Compound, Case, Method, Remark, Result
an N vacancy near the interface of SiO2 on the polar faces of GaN, "0.7 Å into the GaN from interface 2, the N face, (000-1), of GaN against SiO2, at a site bonded to 3 Ga + 1 Si", hybrid DFT (HSE06), one site in one model; a metastable level; the defect moves or rebonds away from this site; includes a wider rearrangement of the stack; this method missed its lab check; includes rebonding, "vertical charge transition level above the GaN VBM (charge +2 → +3) -0.14 eV; ionic relaxation energy in charge state +3 after a vertical transition from charge state +2 2.37 eV; mass-weighted atomic displacement on charge capture or emission, ΔQ (+3/+2) 6.1 amu^½ Å"
interstitial H in the near-interface region of the Al2SiO5/GaN(0001) system, "N-face (000-1) GaN/Al2SiO5 interface 2, 5.1 Å on the GaN side, bonded to 1 N in charge state +1, to 3 Ga in charge state -1", hybrid DFT (HSE06), one site in one model; one charge is only metastable; this method missed its lab check; includes rebonding, "vertical charge transition level above the GaN VBM (charge 0 → +1) 0.01 eV; ionic relaxation energy in charge state +1 after a vertical transition from charge state 0 4.40 eV; mass-weighted atomic displacement on charge capture or emission, ΔQ (+1/0) 9.8 amu^½ Å"